Calculated properties

Formula & Symmetry & Case & Theory & Remark & Result \\
\hline
hexagonal CoCrGe & P6₃/mmc, No. 194 & Ga-for-Ge substitution, 1 in 12 & DFT-PBEsol & - & density of states within about 0.4 eV of the Fermi level 1.080 states/eV per atom; spin polarisation near the Fermi level 28.89 %; net spin moment of the cell 26.49 μB; largest spin moment on one atom 1.645 μB \\
tetragonal AlCr & P4/nmm, No. 129 & - & DFT-r2SCAN & - & density of states within about 0.4 eV of the Fermi level 0.499 states/eV per atom \\
hexagonal Ge₃Ti₅ & P6₃/mcm, No. 193 & Y-for-Ti substitution (15-fold site), 1 in 20 & r2SCAN+SOC & - & density of states within about 0.4 eV of the Fermi level 0.671 states/eV per atom \\
rhombohedral PtTe & R3̄m, No. 166 & Mg-for-Pt substitution, 3.85% Mg & DFT-HSE06 & doubtful: the k-mesh, or the interpolation on it, may be too coarse & density of states within about 0.4 eV of the Fermi level 0.377 states/eV per atom \\
rhombohedral Be₃Nb & R3̄m, No. 166 & W-for-Nb substitution (16-fold site), 1 in 12 & DFT-r2SCAN & doubtful: the average over energy may be far from the value at the Fermi level itself, and can even change the other way & density of states within about 0.4 eV of the Fermi level 0.275 states/eV per atom \\
tetragonal B₂Fe₅Si & I4/mcm, No. 140 & - & DFT-HSE06 & - & density of states within about 0.4 eV of the Fermi level 0.272 states/eV per atom; spin polarisation near the Fermi level -28.16 %; largest spin moment on one atom 2.922 μB \\
rhombohedral AuInLaPd & R3m, No. 160 & Ni-for-Au substitution, 1 in 8 & DFT-PBEsol & - & density of states within about 0.4 eV of the Fermi level 0.553 states/eV per atom \\
MgPt2 & I41/amd & - & DFT (LDA) & - & density of states within about 0.4 eV of the Fermi level 0.486 states/eV per atom \\
Rh7Ga & Fm-3m & Cd substituting for Ga, 1 in 4 & r2SCAN+D3(BJ)-ATM & - & density of states within about 0.4 eV of the Fermi level 0.989 states/eV per atom \\
rhombohedral B₂BaO₆Sc & R3̄, No. 148 & C-for-B substitution, 1 in 8 & DFT-PBEsol & - & density of states within about 0.4 eV of the Fermi level 0.420 states/eV per atom \\
orthorhombic SnY₆Zn₅ & Immm, No. 71 & Sc-for-Y substitution (next to 1 Sn, 6 Y and 7 Zn), 8.33% Sc & DFT-r2SCAN & - & density of states within about 0.4 eV of the Fermi level 0.654 states/eV per atom \\
monoclinic Ta₂W & C2/m, No. 12 & Nb-for-W substitution, 1 in 12 & WC & - & density of states within about 0.4 eV of the Fermi level 0.970 states/eV per atom \\
tetragonal Al₄RhSi₂Sr & P4/mmm, No. 123 & Ag-for-Rh substitution, 25% Ag & DFT-PBEsol & - & density of states within about 0.4 eV of the Fermi level 0.268 states/eV per atom \\
Sc2IrCu & Fm-3m & Zr substituting for Sc, 1 in 16 & r2SCAN+SOC & - & density of states within about 0.4 eV of the Fermi level 0.547 states/eV per atom \\
orthorhombic copper germanium sulfide & Imm2, No. 44 & Si-for-Cu substitution, 25% Si & DFT-r2SCAN & - & density of states within about 0.4 eV of the Fermi level 0.338 states/eV per atom \\
L12 Ni3Fe & Pm-3m & Zn substituting for Fe, 1 in 8 & DFT-PBEsol & - & density of states within about 0.4 eV of the Fermi level 0.822 states/eV per atom; spin polarisation near the Fermi level -53.10 %; net spin moment of the cell 33.64 μB; largest spin moment on one atom 2.855 μB \\